Calculated properties

We ran r²SCAN on TaPd6Au5 (space group Cmmm) and found that its intensity reflection coefficient at 450 nm is 60 %, its intensity reflection coefficient at 550 nm is 65 %, its intensity reflection coefficient at 633 nm is 62 % and its intensity reflection coefficient at 650 nm is 62 %.

We ran r²SCAN on monoclinic Pd₃Pt₄In₂ (space group C2/m, #12) and found that its intensity reflection coefficient at 450 nm is 58 %, its intensity reflection coefficient at 550 nm is 65 %, its intensity reflection coefficient at 633 nm is 67 % and its intensity reflection coefficient at 650 nm is 67 %.

We ran r²SCAN on rhombohedral Sc₄Pt₂AgAu (space group R3̄m, #166) and found that its intensity reflection coefficient at 450 nm is 22 %, its intensity reflection coefficient at 550 nm is 36 %, its intensity reflection coefficient at 633 nm is 55 % and its intensity reflection coefficient at 650 nm is 57 %.

When tetragonal SrGa₂Al₂ (space group I4/mmm, #139) is calculated with r²SCAN, the intensity reflection coefficient at 450 nm is 60 %, the intensity reflection coefficient at 550 nm is 58 %, the intensity reflection coefficient at 633 nm is 59 % and the intensity reflection coefficient at 650 nm is 60 %.

We ran r²SCAN on orthorhombic Ir₈PdZnB₆ (space group Pmmm, #47) and found that its intensity reflection coefficient at 450 nm is 47 %, its intensity reflection coefficient at 550 nm is 45 %, its intensity reflection coefficient at 633 nm is 48 % and its intensity reflection coefficient at 650 nm is 49 %.

We ran r²SCAN on orthorhombic Mg₈RuAg₂ (space group Immm, #71) and found that its intensity reflection coefficient at 450 nm is 67 %, its intensity reflection coefficient at 550 nm is 65 %, its intensity reflection coefficient at 633 nm is 63 % and its intensity reflection coefficient at 650 nm is 62 %.

When tetragonal VRhAl₅ (space group P4/mmm, #123) is calculated with r²SCAN, the intensity reflection coefficient at 450 nm is 45 %, the intensity reflection coefficient at 550 nm is 48 %, the intensity reflection coefficient at 633 nm is 50 % and the intensity reflection coefficient at 650 nm is 50 %.

When antiperovskite SrPt₃P is calculated with r²SCAN, the intensity reflection coefficient at 450 nm is 52 %, the intensity reflection coefficient at 550 nm is 56 %, the intensity reflection coefficient at 633 nm is 55 % and the intensity reflection coefficient at 650 nm is 55 %.